First-principles data

crystal & case & method & remark & quadrupole coupling C_Q of ⁷¹Ga [MHz] \\
\hline
amorphous InGaZnO4 & Ga atom (bonded to 4 O; 2.89 Å from the defect) at an O vacancy (charge +2; the missing O was bonded to 2 In, 1 Ga and 1 Zn; nearest metals In at 2.3 Å, In at 2.3 Å, Zn at 2.5 Å, Ga at 2.9 Å and Ga at 3.2 Å) & HSE06 on r2SCAN geometries & such values missed their lab check; a learned potential made the glass & 29.5 \\